Q: What does GGA-PBEsol give for ordered MgSe0.75Te0.25 (space group R3m)?
A: The min. optical phonon freq. at Γ (imag. as negative) is 31.69 cm-1, the mean clamped-ion dielectric constant is 5.045 and the static refractive index n(0) averaged over directions is 2.246.

Q: What does SevenNet-0+D3(BJ) (machine-learned potential) give for ThCdNAs (space group R-3m)?
A: The elastic modulus C44 is 35.92 GPa, the Poisson's ratio from the Hill-averaged bulk and shear moduli is 0.345, the longitudinal acoustic velocity (polycrystalline average) is 3.922 km/s, the transverse acoustic velocity v_T in polycrystalline form is 1.909 km/s and the θ_D from elastic constants is 233.5 K.

Q: What does PET-OMat-S (machine-learned potential) give for Zr2NbN3 (space group P-3m1)?
A: The ΔH_f is -1.53 eV atom⁻¹.

Q: What does HISS give for intermetallic Ti2CoAl3 (space group P4/mmm)?
A: The elastic modulus C33 is 217.7 GPa, the elastic modulus C44 is 143.4 GPa, the Poisson's ratio from the Hill-averaged bulk and shear moduli is 0.194, the longitudinal acoustic velocity (polycrystalline average) is 7.960 km/s, the transverse acoustic velocity v_T in polycrystalline form is 4.904 km/s and the θ_D from elastic constants is 664.3 K.